DFT results

MoPd₂ (space group I4/mmm) by HSE03 → V/N 15 Å3/atom
Cu₅Mn (space group Amm2) by r2SCAN (remark: not the ground state) → V/N 12 Å3/atom
CoFeMn₄Ni₂ (space group Pmmm), superlattice with a 1 + 1 repeat by MEAM (force field) → V/N 12 Å3/atom
Cu₃Si (tricopper silicide) (space group Pmmn) by PET-MAD-S 1.6 (machine-learned potential) → V/N 12 Å3/atom